Relaxed structures from a DFT study of these cases:
- a 2-atom Mo cluster on bare monoclinic ZrO2(-111)
- a single Mo adatom on bare monoclinic ZrO2(-111)
- a 3-atom Mo cluster on bare monoclinic ZrO2(-111)
- a 4-atom Mo cluster on bare monoclinic ZrO2(-111)
- a 5-atom Mo cluster on bare monoclinic ZrO2(-111)
- a 6-atom Mo cluster on bare monoclinic ZrO2(-111)

They can include metastable forms and reference structures, such as a clean host or a free molecule. Learned potentials proposed many of the starting structures, and made any amorphous part.

A slab (Mo4O72Zr36), relaxed in r2SCAN+rVV10 with the first 36 atoms held:
112
Lattice="11.9703 0 0 -4.9808 11.1149 0 0 0 27.3" pbc="T T F"
O 8.003 3.232 2
O 2.352 6.937 2
O -3.298 10.642 2
O 10.682 0.442 2.446
O 5.032 4.147 2.446
O -0.619 7.852 2.446
O 4.436 0.532 2.537
O -1.214 4.237 2.537
O 5.106 7.942 2.537
O 8.232 0.659 2.926
Zr 9.528 2.347 2.899
O 2.582 4.364 2.926
Zr 3.877 6.052 2.899
O -3.069 8.069 2.926
Zr -1.773 9.757 2.899
O 1.8 2.027 3.142
O 8.12 5.732 3.142
O 2.47 9.437 3.142
Zr 3.832 2.599 3.155
Zr -1.819 6.304 3.155
Zr 4.501 10.009 3.155
Zr 6.307 0.128 3.431
Zr 0.589 0.353 3.428
Zr 0.657 3.833 3.431
Zr 6.909 4.058 3.428
Zr 6.976 7.538 3.431
Zr 1.258 7.762 3.428
O 5.876 2.143 3.948
O 0.226 5.848 3.948
O 6.546 9.553 3.948
O -0.562 2.257 4.149
O 5.758 5.962 4.149
O 0.108 9.667 4.149
O 8.593 3.098 4.498
O 2.943 6.803 4.498
O -2.708 10.508 4.498
O 3.785 2.951 5.142
O -1.907 6.634 5.119
O 4.437 10.338 5.148
O 6.702 0.215 5.523
O 1.032 3.88 5.516
O 7.346 7.628 5.501
O 0.248 0.301 5.737
O 6.568 4.003 5.737
O 0.915 7.729 5.722
Zr 6.205 9.476 6.048
Zr 5.548 2.072 6.056
Zr -0.109 5.771 6.067
O 4.259 0.477 6.193
Zr -0.276 2.278 6.309
O -1.388 4.163 6.288
Zr 6.05 5.991 6.304
O 4.943 7.875 6.295
Zr 0.392 9.694 6.286
Zr 8.615 3.613 6.521
Zr 2.964 7.281 6.526
Zr -2.67 11.011 6.489
O 9.708 1.73 6.561
O 4.113 5.412 6.577
O -1.573 9.165 6.574
Zr -2.858 7.537 6.728
Zr 8.455 0.137 6.761
Zr 2.812 3.844 6.753
O 1.808 1.883 7.07
O 8.078 5.603 7.073
O 2.464 9.281 7.09
O 1.686 5.687 7.184
O 7.308 2.002 7.33
O -4.007 9.379 7.3
O -1.111 6.792 7.545
O 4.599 2.938 7.689
O 5.267 10.413 7.668
O 0.439 10.238 8.311
O -0.31 2.46 8.371
O 6.002 6.354 8.395
O -2.412 11.041 8.645
O 8.897 3.706 8.734
O 3.23 7.275 8.712
O 2.486 3.701 8.847
O 8.115 0.041 8.861
O -3.228 7.4 8.876
O -0.115 5.091 9.105
Zr 1.493 1.743 9.286
Zr 2.158 9.221 9.323
Zr 7.692 2.056 9.409
Zr 7.668 5.548 9.434
Zr 1.87 5.682 9.408
Zr -3.646 9.459 9.37
O 0.797 7.62 9.522
Zr -1.208 7.028 9.575
Zr 4.513 3.229 9.684
Zr 5.201 10.723 9.65
O 0.275 0.119 9.842
O 6.537 3.832 9.771
O 6.394 8.896 9.791
O 5.792 1.469 9.939
Zr -1.196 3.564 9.883
Zr -0.497 10.889 9.926
Zr 5.057 7.258 9.967
O -1.768 9.07 10.219
O 9.557 1.642 10.282
O 3.994 9.191 10.346
O 3.331 1.674 10.361
O 3.926 5.271 10.447
O -2.23 5.477 10.612
O 0.5 2.719 10.842
O 0.99 9.888 10.835
O 6.639 6.394 10.869
Mo 1.03 7.06 11.654
Mo 0.954 4.297 12.043
Mo 2.808 5.649 12.203
Mo -0.801 5.721 12.259

A slab (Mo4O72Zr36), relaxed in r2SCAN+rVV10 with the first 36 atoms held:
112
Lattice="11.9703 0 0 -4.9808 11.1149 0 0 0 27.3" pbc="T T F"
O 8.003 3.232 2
O 2.352 6.937 2
O -3.298 10.642 2
O 10.682 0.442 2.446
O 5.032 4.147 2.446
O -0.619 7.852 2.446
O 4.436 0.532 2.537
O -1.214 4.237 2.537
O 5.106 7.942 2.537
O 8.232 0.659 2.926
Zr 9.528 2.347 2.899
O 2.582 4.364 2.926
Zr 3.877 6.052 2.899
O -3.069 8.069 2.926
Zr -1.773 9.757 2.899
O 1.8 2.027 3.142
O 8.12 5.732 3.142
O 2.47 9.437 3.142
Zr 3.832 2.599 3.155
Zr -1.819 6.304 3.155
Zr 4.501 10.009 3.155
Zr 6.307 0.128 3.431
Zr 0.589 0.353 3.428
Zr 0.657 3.833 3.431
Zr 6.909 4.058 3.428
Zr 6.976 7.538 3.431
Zr 1.258 7.762 3.428
O 5.876 2.143 3.948
O 0.226 5.848 3.948
O 6.546 9.553 3.948
O -0.562 2.257 4.149
O 5.758 5.962 4.149
O 0.108 9.667 4.149
O 8.593 3.098 4.498
O 2.943 6.803 4.498
O -2.708 10.508 4.498
O 3.778 2.968 5.139
O -1.863 6.705 5.126
O 4.454 10.384 5.139
O 6.697 0.219 5.51
O 1.045 3.906 5.503
O 7.368 7.633 5.515
O 0.249 0.319 5.733
O 6.565 4.011 5.744
O 0.909 7.728 5.724
Zr 5.541 2.072 6.043
Zr 6.213 9.479 6.042
O -1.412 4.169 6.121
Zr -0.108 5.78 6.06
O 4.245 0.474 6.171
O 4.929 7.888 6.207
Zr -0.281 2.309 6.274
Zr 6.047 6.009 6.311
Zr 0.397 9.696 6.304
Zr 8.624 3.621 6.502
Zr 2.959 7.314 6.515
Zr -2.681 11.042 6.503
O 9.75 1.73 6.649
O 4.1 5.438 6.619
O -1.541 9.145 6.68
Zr 8.445 0.128 6.755
Zr 2.798 3.862 6.754
Zr -2.832 7.526 6.756
O 1.766 1.916 7.094
O 8.103 5.609 7.061
O 2.467 9.311 7.058
O 1.669 5.693 7.219
O 7.296 1.976 7.3
O -4 9.415 7.285
O 4.567 2.926 7.67
O -1.179 6.513 7.661
O 5.233 10.352 7.67
O -0.213 2.976 8.286
O 6.066 6.451 8.342
O 0.494 10.38 8.306
O 8.907 3.652 8.633
O -2.389 11.101 8.643
O 3.358 7.412 8.704
O 8.13 0.049 8.881
O 2.503 3.843 8.873
O -3.176 7.509 8.873
O 0.787 7.689 8.971
Zr 7.782 5.559 9.348
Zr 2.084 9.225 9.339
Zr -3.623 9.52 9.344
Zr 1.439 1.942 9.364
Zr 7.689 2.075 9.361
Zr 2.087 5.865 9.398
O 0.224 0.257 9.596
Zr 4.565 3.29 9.648
Zr 5.212 10.79 9.625
O 6.585 3.863 9.67
Zr -1.118 7.123 9.666
Zr -0.584 11.027 9.841
Zr -1.224 3.599 9.875
O 6.432 9.021 9.905
O 5.795 1.52 9.972
Zr 5.209 7.308 10.008
O 0.181 5.41 10.087
O 9.595 1.726 10.243
O -1.771 9.163 10.25
O 3.305 1.779 10.344
O -2.29 5.456 10.302
O 4.089 5.232 10.398
O 4.007 9.313 10.515
O 0.326 2.756 10.795
O 6.777 6.421 10.813
O 0.79 9.938 10.879
Mo 3.013 6.159 11.965
Mo 1.186 8.271 12.031
Mo 0.715 5.942 12.071
Mo 3.376 8.422 12.309

A slab (Mo4O72Zr36), relaxed in r2SCAN+rVV10 with the first 36 atoms held:
112
Lattice="11.9703 0 0 -4.9808 11.1149 0 0 0 27.3" pbc="T T F"
O 8.003 3.232 2
O 2.352 6.937 2
O -3.298 10.642 2
O 10.682 0.442 2.446
O 5.032 4.147 2.446
O -0.619 7.852 2.446
O 4.436 0.532 2.537
O -1.214 4.237 2.537
O 5.106 7.942 2.537
O 8.232 0.659 2.926
Zr 9.528 2.347 2.899
O 2.582 4.364 2.926
Zr 3.877 6.052 2.899
O -3.069 8.069 2.926
Zr -1.773 9.757 2.899
O 1.8 2.027 3.142
O 8.12 5.732 3.142
O 2.47 9.437 3.142
Zr 3.832 2.599 3.155
Zr -1.819 6.304 3.155
Zr 4.501 10.009 3.155
Zr 6.307 0.128 3.431
Zr 0.589 0.353 3.428
Zr 0.657 3.833 3.431
Zr 6.909 4.058 3.428
Zr 6.976 7.538 3.431
Zr 1.258 7.762 3.428
O 5.876 2.143 3.948
O 0.226 5.848 3.948
O 6.546 9.553 3.948
O -0.562 2.257 4.149
O 5.758 5.962 4.149
O 0.108 9.667 4.149
O 8.593 3.098 4.498
O 2.943 6.803 4.498
O -2.708 10.508 4.498
O 3.786 2.951 5.145
O -1.909 6.64 5.114
O 4.435 10.337 5.149
O 6.702 0.212 5.525
O 1.03 3.87 5.513
O 7.349 7.628 5.502
O 0.252 0.307 5.737
O 6.569 4.001 5.74
O 0.915 7.738 5.719
Zr 6.208 9.478 6.047
Zr 5.547 2.076 6.062
Zr -0.114 5.772 6.067
O 4.264 0.478 6.206
Zr -0.279 2.282 6.314
O -1.391 4.16 6.283
Zr 6.056 5.992 6.301
O 4.946 7.877 6.287
Zr 0.391 9.695 6.291
Zr 8.615 3.607 6.525
Zr 2.967 7.28 6.507
Zr -2.67 11.018 6.489
O 9.705 1.724 6.556
O 4.121 5.414 6.578
O -1.569 9.173 6.583
Zr -2.854 7.54 6.73
Zr 8.456 0.135 6.762
Zr 2.81 3.852 6.752
O 1.81 1.893 7.082
O 8.081 5.599 7.08
O 1.695 5.687 7.147
O 2.465 9.275 7.096
O 7.302 1.988 7.336
O -4.001 9.395 7.295
O -1.12 6.782 7.535
O 4.595 2.941 7.706
O 5.269 10.412 7.67
O 0.453 10.227 8.339
O -0.319 2.466 8.377
O 6.006 6.367 8.385
O -2.389 11.057 8.647
O 8.897 3.678 8.722
O 3.228 7.289 8.698
O 8.112 0.022 8.87
O 2.484 3.748 8.854
O -3.244 7.415 8.871
O -0.118 5.094 9.109
Zr 1.488 1.77 9.283
Zr 2.209 9.187 9.309
Zr 7.689 2.042 9.416
Zr 7.698 5.529 9.434
Zr 1.869 5.73 9.414
O 0.765 7.598 9.447
Zr -3.644 9.467 9.368
Zr -1.234 7.011 9.586
Zr 4.506 3.268 9.699
Zr 5.214 10.729 9.652
O 0.286 0.136 9.84
O 6.534 3.823 9.757
O 6.408 8.904 9.807
Zr -1.197 3.593 9.903
Zr -0.52 10.901 9.91
O 5.797 1.444 9.981
Zr 5.087 7.231 9.954
O -1.785 9.099 10.233
O 9.552 1.63 10.29
O 4.018 9.186 10.348
O 3.332 1.696 10.356
O 3.911 5.307 10.495
O -2.334 5.455 10.582
O 0.506 2.758 10.826
O 6.643 6.382 10.861
O 0.944 9.771 10.898
Mo 0.865 7.659 11.569
Mo 2.245 5.7 11.995
Mo -0.599 5.817 12.092
Mo 0.707 4.03 12.393

A slab (Mo4O72Zr36), relaxed in r2SCAN+rVV10 with the first 36 atoms held:
112
Lattice="11.9703 0 0 -4.9808 11.1149 0 0 0 27.3" pbc="T T F"
O 8.003 3.232 2
O 2.352 6.937 2
O -3.298 10.642 2
O 10.682 0.442 2.446
O 5.032 4.147 2.446
O -0.619 7.852 2.446
O 4.436 0.532 2.537
O -1.214 4.237 2.537
O 5.106 7.942 2.537
O 8.232 0.659 2.926
Zr 9.528 2.347 2.899
O 2.582 4.364 2.926
Zr 3.877 6.052 2.899
O -3.069 8.069 2.926
Zr -1.773 9.757 2.899
O 1.8 2.027 3.142
O 8.12 5.732 3.142
O 2.47 9.437 3.142
Zr 3.832 2.599 3.155
Zr -1.819 6.304 3.155
Zr 4.501 10.009 3.155
Zr 6.307 0.128 3.431
Zr 0.589 0.353 3.428
Zr 0.657 3.833 3.431
Zr 6.909 4.058 3.428
Zr 6.976 7.538 3.431
Zr 1.258 7.762 3.428
O 5.876 2.143 3.948
O 0.226 5.848 3.948
O 6.546 9.553 3.948
O -0.562 2.257 4.149
O 5.758 5.962 4.149
O 0.108 9.667 4.149
O 8.593 3.098 4.498
O 2.943 6.803 4.498
O -2.708 10.508 4.498
O 3.772 2.959 5.141
O -1.89 6.665 5.14
O 4.452 10.357 5.137
O 6.694 0.213 5.505
O 1.035 3.885 5.516
O 7.373 7.628 5.52
O 0.256 0.306 5.739
O 6.563 4.014 5.739
O 0.907 7.731 5.726
Zr 5.535 2.071 6.048
Zr 6.229 9.469 6.049
Zr -0.125 5.786 6.079
O 4.249 0.473 6.191
O -1.397 4.165 6.242
O 4.93 7.887 6.208
Zr -0.273 2.288 6.292
Zr 6.048 6.012 6.305
Zr 0.384 9.702 6.283
Zr 8.606 3.612 6.506
Zr 2.963 7.294 6.492
Zr -2.679 11.021 6.519
O 9.722 1.725 6.559
O 4.101 5.423 6.602
O -1.556 9.149 6.623
Zr 8.462 0.144 6.724
Zr 2.799 3.843 6.759
Zr -2.817 7.519 6.802
O 1.776 1.895 7.119
O 8.079 5.603 7.102
O 2.455 9.299 7.051
O 1.663 5.694 7.21
O 7.278 1.968 7.291
O -3.993 9.395 7.319
O 4.576 2.924 7.683
O -1.116 6.638 7.674
O 5.266 10.39 7.662
O 6.023 6.498 8.344
O 0.452 10.261 8.324
O -0.31 2.652 8.351
O 8.866 3.583 8.618
O 3.304 7.375 8.646
O -2.373 11.065 8.669
O 8.125 0.052 8.831
O 2.494 3.768 8.868
O -3.186 7.469 8.934
Zr 2.2 9.241 9.253
Zr 1.452 1.861 9.396
Zr 7.65 2.034 9.371
Zr 7.68 5.546 9.384
Zr 2.065 5.806 9.39
Zr -3.601 9.499 9.394
O 0.812 7.616 9.494
Zr 5.216 10.752 9.636
Zr 4.518 3.252 9.675
O 6.536 3.833 9.691
O 0.042 5.152 9.668
O 0.267 0.212 9.785
Zr -1.209 6.963 9.813
Zr -1.326 3.51 9.851
O 6.437 8.981 9.873
Zr -0.514 10.891 9.929
O 5.773 1.467 9.968
Zr 5.127 7.329 9.968
O 9.533 1.668 10.287
O 9.545 5.339 10.311
O -1.765 9.133 10.317
O 4.013 9.248 10.328
O 3.305 1.715 10.381
O 4.061 5.277 10.387
O 6.666 6.421 10.833
O 0.367 2.851 10.887
O 1.032 9.851 10.855
Mo 1.256 7.714 11.648
Mo 0.74 4.879 11.703
Mo 2.795 5.823 12.016
Mo -0.201 6.664 12.894

A slab (Mo4O72Zr36), relaxed in r2SCAN+rVV10 with the first 36 atoms held:
112
Lattice="11.9703 0 0 -4.9808 11.1149 0 0 0 27.3" pbc="T T F"
O 8.003 3.232 2
O 2.352 6.937 2
O -3.298 10.642 2
O 10.682 0.442 2.446
O 5.032 4.147 2.446
O -0.619 7.852 2.446
O 4.436 0.532 2.537
O -1.214 4.237 2.537
O 5.106 7.942 2.537
O 8.232 0.659 2.926
Zr 9.528 2.347 2.899
O 2.582 4.364 2.926
Zr 3.877 6.052 2.899
O -3.069 8.069 2.926
Zr -1.773 9.757 2.899
O 1.8 2.027 3.142
O 8.12 5.732 3.142
O 2.47 9.437 3.142
Zr 3.832 2.599 3.155
Zr -1.819 6.304 3.155
Zr 4.501 10.009 3.155
Zr 6.307 0.128 3.431
Zr 0.589 0.353 3.428
Zr 0.657 3.833 3.431
Zr 6.909 4.058 3.428
Zr 6.976 7.538 3.431
Zr 1.258 7.762 3.428
O 5.876 2.143 3.948
O 0.226 5.848 3.948
O 6.546 9.553 3.948
O -0.562 2.257 4.149
O 5.758 5.962 4.149
O 0.108 9.667 4.149
O 8.593 3.098 4.498
O 2.943 6.803 4.498
O -2.708 10.508 4.498
O 3.76 2.95 5.129
O -1.886 6.646 5.142
O 4.444 10.353 5.144
O 6.689 0.212 5.515
O 1.038 3.898 5.511
O 7.366 7.626 5.514
O 0.24 0.293 5.734
O 6.569 4.013 5.742
O 0.903 7.718 5.729
Zr 5.529 2.078 6.038
Zr -0.087 5.769 6.061
Zr 6.206 9.467 6.055
O 4.255 0.456 6.226
O 4.916 7.888 6.24
Zr -0.284 2.283 6.282
O -1.38 4.163 6.259
Zr 6.052 6.008 6.309
Zr 0.386 9.695 6.292
Zr 8.62 3.596 6.512
Zr 2.941 7.289 6.525
Zr -2.678 10.996 6.497
O 9.727 1.71 6.581
O 4.109 5.445 6.59
O -1.579 9.131 6.591
Zr 8.443 0.12 6.753
Zr 2.801 3.877 6.778
Zr -2.856 7.518 6.772
O 1.754 1.874 7.07
O 8.136 5.566 7.092
O 2.43 9.304 7.072
O 7.297 1.989 7.302
O 1.662 5.693 7.259
O -4.002 9.391 7.32
O 4.536 2.934 7.607
O -1.085 6.686 7.65
O 5.249 10.362 7.686
O 6.233 6.606 8.287
O -0.323 2.638 8.366
O 0.369 10.095 8.357
O 8.906 3.633 8.682
O 3.205 7.409 8.686
O -2.395 11.087 8.676
O 8.103 0.047 8.848
O 2.417 3.686 8.852
O -3.173 7.447 8.903
Zr 1.446 1.766 9.252
Zr 7.692 2.038 9.381
Zr 7.725 5.515 9.391
Zr 2.088 9.207 9.36
Zr -3.616 9.471 9.394
Zr 4.541 3.193 9.621
O 4.314 5.293 9.576
Zr 2.09 5.73 9.601
Zr -1.133 6.962 9.635
O 0.236 0.179 9.743
O 0.027 5.179 9.68
O 0.86 7.547 9.746
Zr 5.184 10.754 9.66
O 5.722 1.445 9.789
O 6.601 3.793 9.787
Zr 5.051 7.41 9.789
Zr -1.196 3.557 9.914
O 6.458 8.967 9.949
Zr -0.511 10.868 9.974
O 9.56 1.649 10.304
O -1.766 9.087 10.308
O -2.382 5.433 10.396
O 3.974 9.244 10.351
O 3.185 1.785 10.528
O 0.469 2.774 10.883
O 6.447 6.227 10.9
O 1.019 10.038 10.853
Mo 2.286 3.609 11.647
Mo 4.642 5.369 11.611
Mo 2.763 6.355 12.267
Mo 2.957 4.335 13.526

A slab (Mo4O72Zr36), relaxed in r2SCAN+rVV10 with the first 36 atoms held:
112
Lattice="11.9703 0 0 -4.9808 11.1149 0 0 0 27.3" pbc="T T F"
O 8.003 3.232 2
O 2.352 6.937 2
O -3.298 10.642 2
O 10.682 0.442 2.446
O 5.032 4.147 2.446
O -0.619 7.852 2.446
O 4.436 0.532 2.537
O -1.214 4.237 2.537
O 5.106 7.942 2.537
O 8.232 0.659 2.926
Zr 9.528 2.347 2.899
O 2.582 4.364 2.926
Zr 3.877 6.052 2.899
O -3.069 8.069 2.926
Zr -1.773 9.757 2.899
O 1.8 2.027 3.142
O 8.12 5.732 3.142
O 2.47 9.437 3.142
Zr 3.832 2.599 3.155
Zr -1.819 6.304 3.155
Zr 4.501 10.009 3.155
Zr 6.307 0.128 3.431
Zr 0.589 0.353 3.428
Zr 0.657 3.833 3.431
Zr 6.909 4.058 3.428
Zr 6.976 7.538 3.431
Zr 1.258 7.762 3.428
O 5.876 2.143 3.948
O 0.226 5.848 3.948
O 6.546 9.553 3.948
O -0.562 2.257 4.149
O 5.758 5.962 4.149
O 0.108 9.667 4.149
O 8.593 3.098 4.498
O 2.943 6.803 4.498
O -2.708 10.508 4.498
O 3.784 2.96 5.14
O -1.88 6.676 5.143
O 4.445 10.392 5.13
O 6.702 0.216 5.518
O 1.044 3.924 5.503
O 7.366 7.616 5.516
O 0.235 0.315 5.733
O 6.57 4.014 5.742
O 0.914 7.714 5.743
Zr -0.119 5.78 6.037
Zr 5.549 2.058 6.054
Zr 6.218 9.483 6.07
O 4.264 0.471 6.207
O -1.41 4.181 6.18
O 4.917 7.869 6.167
Zr -0.284 2.294 6.284
Zr 6.049 6.005 6.284
Zr 0.395 9.709 6.308
Zr 8.614 3.621 6.51
Zr 2.974 7.317 6.505
Zr -2.693 11.001 6.512
O 9.748 1.731 6.649
O 4.096 5.422 6.612
O -1.561 9.138 6.603
Zr 2.809 3.837 6.736
Zr 8.473 0.109 6.766
Zr -2.869 7.577 6.791
O 1.781 1.899 7.049
O 8.099 5.613 7.097
O 2.451 9.302 7.078
O 7.302 1.985 7.312
O 1.643 5.668 7.297
O -4.008 9.42 7.276
O 4.567 2.931 7.682
O -1.085 6.642 7.665
O 5.168 10.261 7.657
O -0.195 2.908 8.29
O 6.07 6.539 8.311
O 0.394 10.127 8.345
O 2.678 0.043 8.637
O 3.251 7.312 8.63
O 8.912 3.659 8.651
O 8.098 0.066 8.906
O 2.498 3.737 8.868
O -3.156 7.524 8.909
O 0.054 0.321 9.325
Zr 1.498 1.857 9.266
Zr 7.696 2.086 9.38
Zr 7.761 5.612 9.383
Zr 2.039 5.759 9.361
Zr 2.08 9.217 9.36
Zr -3.539 9.617 9.508
O 6.554 3.908 9.644
Zr -1.111 6.975 9.633
Zr 4.553 3.337 9.658
O 0.923 7.539 9.708
Zr 5.078 10.639 9.711
Zr -1.228 3.602 9.843
O 5.76 1.576 9.9
O 0.126 5.218 9.893
Zr 5.094 7.225 9.904
O 6.43 8.923 9.989
Zr -0.46 10.985 10.003
O 9.57 1.741 10.323
O 3.919 5.365 10.276
O -1.523 8.979 10.296
O -2.333 5.449 10.358
O 3.938 9.046 10.375
O 3.319 1.858 10.6
O 0.297 2.683 10.845
O 6.648 6.382 10.829
O 1.102 10.104 10.828
Mo -0.059 0.668 11.443
Mo 2.259 0.541 11.925
Mo 7.343 9.56 11.901
Mo -2.217 9.536 12.209

A slab (Mo4O72Zr36, net moment 2 μB), relaxed in r2SCAN+rVV10 with the first 36 atoms held:
112
Lattice="11.9703 0 0 -4.9808 11.1149 0 0 0 27.3" pbc="T T F"
O 8.003 3.232 2
O 2.352 6.937 2
O -3.298 10.642 2
O 10.682 0.442 2.446
O 5.032 4.147 2.446
O -0.619 7.852 2.446
O 4.436 0.532 2.537
O -1.214 4.237 2.537
O 5.106 7.942 2.537
O 8.232 0.659 2.926
Zr 9.528 2.347 2.899
O 2.582 4.364 2.926
Zr 3.877 6.052 2.899
O -3.069 8.069 2.926
Zr -1.773 9.757 2.899
O 1.8 2.027 3.142
O 8.12 5.732 3.142
O 2.47 9.437 3.142
Zr 3.832 2.599 3.155
Zr -1.819 6.304 3.155
Zr 4.501 10.009 3.155
Zr 6.307 0.128 3.431
Zr 0.589 0.353 3.428
Zr 0.657 3.833 3.431
Zr 6.909 4.058 3.428
Zr 6.976 7.538 3.431
Zr 1.258 7.762 3.428
O 5.876 2.143 3.948
O 0.226 5.848 3.948
O 6.546 9.553 3.948
O -0.562 2.257 4.149
O 5.758 5.962 4.149
O 0.108 9.667 4.149
O 8.593 3.098 4.498
O 2.943 6.803 4.498
O -2.708 10.508 4.498
O 3.782 2.946 5.137
O -1.879 6.662 5.142
O 4.43 10.369 5.141
O 6.704 0.218 5.52
O 1.043 3.917 5.505
O 7.354 7.59 5.516
O 0.237 0.321 5.727
O 6.576 4.012 5.739
O 0.913 7.719 5.739
Zr 5.559 2.059 6.049
Zr -0.116 5.777 6.048
Zr 6.196 9.49 6.078
O 4.26 0.477 6.21
O -1.401 4.177 6.193
O 4.923 7.871 6.244
Zr -0.285 2.292 6.284
Zr 6.046 5.993 6.293
Zr 0.398 9.717 6.306
Zr 8.622 3.611 6.519
Zr 2.956 7.317 6.507
Zr -2.687 10.998 6.492
O 9.745 1.738 6.624
O 4.072 5.43 6.56
O -1.549 9.128 6.603
Zr 2.811 3.849 6.724
Zr 8.482 0.109 6.801
Zr -2.852 7.548 6.759
O 1.785 1.889 7.053
O 8.096 5.6 7.119
O 2.429 9.308 7.102
O -3.987 9.398 7.209
O 7.308 1.985 7.319
O 1.627 5.672 7.291
O 4.596 2.981 7.66
O -1.075 6.63 7.684
O 5.205 10.343 7.676
O -0.219 2.843 8.326
O 0.37 10.199 8.346
O 6.009 6.356 8.352
O 3.214 7.289 8.62
O -2.351 11.081 8.648
O 8.927 3.654 8.668
O 2.474 3.757 8.831
O 8.114 0.058 8.931
O -3.156 7.472 8.869
Zr 1.531 1.831 9.255
Zr 7.699 2.088 9.394
Zr 7.773 5.563 9.394
Zr 1.998 5.739 9.371
Zr 2.028 9.251 9.386
Zr -3.587 9.508 9.393
O 0.141 0.202 9.509
Zr 4.548 3.342 9.635
Zr -1.134 6.955 9.677
O 0.883 7.537 9.694
O 6.366 8.853 9.674
O 6.587 3.914 9.782
Zr 5.109 10.666 9.805
O 5.767 1.57 9.874
Zr -1.183 3.478 9.931
Zr 4.994 7.211 9.854
O 0.121 5.17 9.967
Zr -0.526 11.033 9.971
O 9.535 1.721 10.316
O 3.345 1.84 10.325
O 3.881 5.373 10.287
O 3.895 9.046 10.312
O -2.346 5.418 10.381
O -1.59 8.986 10.387
O 1.016 10.126 10.834
O 0.365 2.442 10.856
O 6.683 6.542 10.887
Mo 0.59 0.299 11.657
Mo 7.053 8.56 11.712
Mo -2.864 9.528 12.009
Mo 6.122 10.34 12.897

A slab (Mo4O72Zr36), relaxed in PBEsol with the first 36 atoms held:
112
Lattice="11.9703 0 0 -4.9808 11.1149 0 0 0 27.3" pbc="T T F"
O 8.003 3.232 2
O 2.352 6.937 2
O -3.298 10.642 2
O 10.682 0.442 2.446
O 5.032 4.147 2.446
O -0.619 7.852 2.446
O 4.436 0.532 2.537
O -1.214 4.237 2.537
O 5.106 7.942 2.537
O 8.232 0.659 2.926
Zr 9.528 2.347 2.899
O 2.582 4.364 2.926
Zr 3.877 6.052 2.899
O -3.069 8.069 2.926
Zr -1.773 9.757 2.899
O 1.8 2.027 3.142
O 8.12 5.732 3.142
O 2.47 9.437 3.142
Zr 3.832 2.599 3.155
Zr -1.819 6.304 3.155
Zr 4.501 10.009 3.155
Zr 6.307 0.128 3.431
Zr 0.589 0.353 3.428
Zr 0.657 3.833 3.431
Zr 6.909 4.058 3.428
Zr 6.976 7.538 3.431
Zr 1.258 7.762 3.428
O 5.876 2.143 3.948
O 0.226 5.848 3.948
O 6.546 9.553 3.948
O -0.562 2.257 4.149
O 5.758 5.962 4.149
O 0.108 9.667 4.149
O 8.593 3.098 4.498
O 2.943 6.803 4.498
O -2.708 10.508 4.498
O 3.781 2.953 5.135
O -1.883 6.668 5.137
O 4.442 10.383 5.124
O 6.698 0.214 5.511
O 1.038 3.923 5.497
O 7.361 7.615 5.509
O 0.234 0.312 5.721
O 6.569 4.011 5.732
O 0.914 7.711 5.733
Zr 5.543 2.049 6.04
Zr -0.125 5.773 6.023
Zr 6.213 9.475 6.055
O 4.261 0.467 6.2
O -1.413 4.178 6.179
O 4.913 7.865 6.164
Zr -0.284 2.293 6.271
Zr 6.05 6.004 6.271
Zr 0.394 9.708 6.296
Zr 8.607 3.616 6.502
Zr 2.967 7.312 6.497
Zr -2.701 10.996 6.503
O 9.745 1.729 6.632
O 4.095 5.42 6.6
O -1.564 9.136 6.585
Zr 2.809 3.839 6.729
Zr 8.472 0.111 6.758
Zr -2.87 7.581 6.784
O 1.774 1.898 7.033
O 8.092 5.611 7.085
O 2.444 9.299 7.067
O 7.302 1.981 7.295
O 1.644 5.664 7.281
O -4.011 9.416 7.261
O -1.088 6.649 7.643
O 5.166 10.265 7.639
O 4.562 2.932 7.661
O -0.201 2.895 8.275
O 6.071 6.546 8.292
O 0.384 10.113 8.331
O 2.677 0.041 8.614
O 8.901 3.656 8.637
O 3.243 7.309 8.618
O 2.493 3.73 8.85
O 8.09 0.06 8.886
O -3.161 7.522 8.891
Zr 1.497 1.851 9.241
O 0.048 0.309 9.296
Zr 2.038 5.755 9.339
Zr 2.073 9.206 9.335
Zr 7.693 2.082 9.357
Zr 7.756 5.603 9.355
Zr -3.538 9.62 9.485
Zr 4.548 3.328 9.632
O 6.548 3.9 9.616
Zr -1.117 6.967 9.606
O 0.917 7.529 9.692
Zr 5.067 10.633 9.683
Zr -1.231 3.596 9.818
O 5.758 1.573 9.885
O 0.121 5.213 9.865
Zr 5.095 7.216 9.881
O 6.433 8.92 9.998
Zr -0.458 10.98 9.983
O 3.916 5.356 10.242
O 9.566 1.73 10.289
O -2.334 5.444 10.321
O -1.531 8.973 10.275
O 3.939 9.041 10.34
O 3.32 1.848 10.579
O 0.289 2.683 10.824
O 6.638 6.361 10.799
O 1.099 10.094 10.802
Mo -0.056 0.677 11.378
Mo 2.257 0.539 11.87
Mo 7.335 9.578 11.868
Mo -2.236 9.532 12.157
